Computed values

Ni3BrCl7 (Cm) by r²SCAN+U+rVV10 -> magnetic moment 0.36 μB/atom
orthorhombic BaPt3Ga5 (Cmcm) by DFT-r2SCAN -> reflectance (λ = 450 nm) 46 %, reflectance (λ = 550 nm) 52 %, reflectance (λ = 633 nm) 64 %, reflectance (λ = 650 nm) 66 %
monoclinic BaMnSe3 (P21/m) by r²SCAN+rVV10 -> plasma frequency 1.33 eV, rms Fermi velocity ⟨v_F²⟩^(1/2) 2.42 ×10⁵ m/s, product of electrical resistivity ρ and carrier mean free path λ 73.4 ×10⁻¹⁶ Ω m², lowest Drude plasma frequency 1.21 eV, maximum plasma frequency 1.45 eV, ρ_0λ along the best axis 60.5 ×10⁻¹⁶ Ω m²
monoclinic Rb2CeCu2Se4 (C2/m) by r²SCAN+rVV10 -> electron effective mass m* 22.00 mₑ
monoclinic Eu2Cd2As3 (C2/m) by r²SCAN+rVV10 -> formation energy from the elements -0.94 eV atom⁻¹
tetragonal Li5TlO4 (P42/nmc) by DFT-r2SCAN -> B_0 85 GPa
rhombohedral Sr2O(CN2) (R-3m) by DFT-r2SCAN -> elastic stiffness C11 108 GPa, elastic stiffness C12 47.9 GPa, elastic stiffness C13 53.5 GPa, elastic stiffness C33 162 GPa, elastic stiffness C44 6.3 GPa, elastic stiffness C14 2.0 GPa
tetragonal Zr4FeAl (P4/mcc) by DFT-r2SCAN -> electron occupation of the 4d subshell per zirconium atom 3.1, zirconium 4d band centre (filled states only, Fermi level at zero) -1.34 eV, electron occupation of the 3d subshell per iron atom 6.8, iron 3d band centre (filled states only, Fermi level at zero) -2.43 eV, electron occupation of the 3p subshell per aluminum atom 2.4, aluminum 3p band centre (filled states only, Fermi level at zero) -2.09 eV
hexagonal Ca3AuSn3Ge2 (P-62m) by DFT-r2SCAN -> λ_dip (reflectance) 700 nm, reflectivity at the dip wavelength 54 %
rhombohedral Rh4PdPt2 (R-3m) by DFT-r2SCAN -> elastic stiffness C11 421 GPa, elastic stiffness C12 183 GPa, elastic stiffness C13 154 GPa, elastic stiffness C33 419 GPa, elastic stiffness C44 107 GPa, elastic stiffness C14 29.1 GPa
orthorhombic Mg2PtCu (Pmmm) by DFT-r2SCAN -> ρλ figure of merit along the worst transport axis 12.4 ×10⁻¹⁶ Ω m²
tetragonal MgIn9Bi2 (P4/mmm) by DFT-r2SCAN -> unsigned quadrupole coupling constant (QCC) of Bi 143 MHz, highest NQR transition frequency for Bi 23.9 MHz
FeTe3O7Br (P21/c) by r²SCAN+U -> main component V_zz of the EFG tensor at Fe -3.06 ×10²¹ V/m², electric field gradient asymmetry η at the iron nucleus 0.80, main component V_zz of the EFG tensor at Br 5.03 ×10²¹ V/m², electric field gradient asymmetry η at the bromine nucleus 0.56, unsigned quadrupole coupling constant (QCC) of Br 37.5 MHz, highest NQR transition frequency for Br 19.7 MHz
monoclinic C8H11FN6O7 (Cc) by DFT-HSE06 -> calculated energy band gap 3.54 eV
orthorhombic HfZrCuSi4 (Cmcm) by DFT-r2SCAN -> rigidity modulus 100 GPa, Young's modulus 241 GPa, ν 0.21, calculated density 6.71 g/cm^3, modulus of hydrostatic compression 135 GPa, universal anisotropic index 0.38
orthorhombic Ra2CrF6 (Cmce) by DFT-HSE06 -> largest sphere-integrated Cr moment magnitude 3.08 μ_B
tetragonal Rb2KRuOF5 (I4mm) by DFT-r2SCAN -> spacing between the uppermost valence band and the next one of like spin 0.35 eV
rhombohedral CaYbPBr (R3m) by r²SCAN+rVV10 -> absorptive part of the interband relative permittivity at 3 eV 4.9, absorptive part of the interband relative permittivity at 5 eV 4.9
tetragonal Sc4HfAg3 (P4/mmm) by DFT-r2SCAN -> absorptive part of the interband relative permittivity at 0.5 eV 62, absorptive part of the interband relative permittivity at 0.75 eV 47, absorptive part of the interband relative permittivity at 1 eV 25, absorptive part of the interband relative permittivity at 1.25 eV 21, absorptive part of the interband relative permittivity at 1.5 eV 13, absorptive part of the interband relative permittivity at 2 eV 9.1
BaCrSeO6 (C2) by DFT-r2SCAN -> rigidity modulus 42.2 GPa, Young's modulus 112 GPa, ν 0.33, calculated density 4.89 g/cm^3, modulus of hydrostatic compression 104 GPa, universal anisotropic index 2.4
tetragonal Sr2CaSbN (P4/mmm) by r²SCAN+rVV10 -> average Bader charge of Sr 1.37 e, average Bader charge of Ca 1.39 e, average Bader charge of Sb -2.08 e, average Bader charge of N -2.04 e
cubic Mg3Al2 (P4132) by DFT-r2SCAN -> bare Drude plasma energy 5.22 eV, ħω of the lowest plasmon 13.09 eV, plasmonic quality factor −ε_1/ε_2 at 633 nm 1.4, total solar absorptance of an opaque surface 16 %, visible light transmittance of a 10 nm film 14 %, average interband contribution to Im(ε) in the 800–2500 nm range 91
tetragonal ordered YMg0.5Zn1.5Ga2 (P-4m2) by DFT-r2SCAN -> width of the hyperbolic region 0.00 eV, average interband contribution to Im(ε) in the 800–2500 nm range 32
tetragonal Fe2NbIn (P4/mmm) by DFT-r2SCAN -> electron occupation of the 4d subshell per niobium atom 4.4, niobium 4d band centre (filled states only, Fermi level at zero) -2.32 eV, electron occupation of the 3d subshell per iron atom 6.7, iron 3d band centre (filled states only, Fermi level at zero) -2.46 eV, electron occupation of the 5s subshell per indium atom 1.1, indium 5s band centre (filled states only, Fermi level at zero) -6.69 eV